## Sc4Si3 (I-43d), C substituting for Si, 1 in 12
r²SCAN+SOC results
density of states within about 0.4 eV of the Fermi level: 0.428 states/eV per atom

## ordered GaAs<sub>0.8</sub>Sb<sub>0.2</sub> (No. 82), neutral antisite Ga on the Sb sublattice, supercell size: 40 atoms, reference: pure elements
r²SCAN+D4 results
remark: doubtful: it includes the strain energy of another functional's geometry
defect formation energy: 1.70 eV

## manganese titanium fluoride (MnTiF<sub>6</sub>) (No. 225), (001) slab, thickness t = 11.9 Å
PBEsol+DMFT results
largest lasting moment of a d shell in the paramagnet: 4.909 μB
largest instantaneous moment of a d shell: 4.918 μB

## USbTe (P4/nmm), (100) surface, 10.6 Å film
GGA-PBEsol results
mean distance to the nearest neighbour: 3.039 Å
distance between the film's outermost nuclei: 8.699 Å
shortest distance between two atoms: 2.982 Å

## 2H-AlAgO<sub>2</sub>, substitutional S impurity at the O site, x_S = 6.25%
B3PW91 results
calculated widest gap near the Fermi level: 3.128 eV
calculated gap between filled and empty levels: 3.128 eV
experimental value: undoped AlAgO2 (β, cristobalite type): band gap 2.95 eV

## Hf2NiSi2 (P4/mbm)
r²SCAN results
elastic constant C33: 275.5 GPa
elastic constant C44: 137.6 GPa
Poisson's ratio (Hill average): 0.249
longitudinal speed of sound in a polycrystal: 5.500 km/s
transverse speed of sound in a polycrystal: 3.180 km/s
elastic Debye temperature: 421.3 K

## Ti-Au-In compound TiAuIn<sub>2</sub> (No. 123), neutral antisite In on the Au sublattice, supercell size: 32 atoms, reference: pure elements
MACE-MPA-0 (machine-learned potential) results
defect formation energy: 0.74 eV

## Y-Rh-Ag-Ga compound Y<sub>3</sub>RhAg<sub>2</sub>Ga<sub>3</sub> (No. 189)
MACE-MPA-0 (machine-learned potential) results
volume: 21.0 Å³/atom

## pilsenite (Bi<sub>4</sub>Te<sub>3</sub>) (No. 166), substitutional Sb impurity at the Bi site (6-fold site), x_Sb = 3.57%
r²SCAN results
calculated gap between filled and empty levels: 0.000 eV

## Fe4CoNi7 (P-1), neutral Ni vacancy (site 3 of 4), 24-atom cell, from the pure elements
r²SCAN results
defect formation energy: 1.88 eV

## magnesium silicide (Mg<sub>3</sub>Si<sub>2</sub>) (No. 127), neutral interstitial Kr, supercell of 40 atoms
r²SCAN+SOC results
density of states within about 0.4 eV of the Fermi level: 0.266 states/eV per atom

## ordered TiTa<sub>0.5</sub>Nb<sub>0.5</sub>Co<sub>6</sub> (No. 123), substitutional Ag impurity at the Ti site, site fraction 1/4
GGA-PBEsol results
density of states within about 0.4 eV of the Fermi level: 1.223 states/eV per atom
spin polarisation near the Fermi level: -45.78 %
net spin moment of the cell: 19.73 μB
largest spin moment on one atom: 1.042 μB